First-principles data

Within DFT (PBEsol), WGeSi (I4mm) is found to have an elastic tensor component C13 of 103.0 GPa, an elastic tensor component C33 of 456.8 GPa and an elastic tensor component C44 of 177.8 GPa.
Within DFT (PBE), Co2CdSi (P4/mmm, #123) is found to have an elastic tensor component C13 of 104.6 GPa, an elastic tensor component C33 of 222.7 GPa, an elastic tensor component C44 of 79.63 GPa, a ν_VRH of 0.291, a polycrystalline P-wave velocity of 5.553 km/s and a transverse sound velocity vt of the polycrystalline aggregate of 3.013 km/s.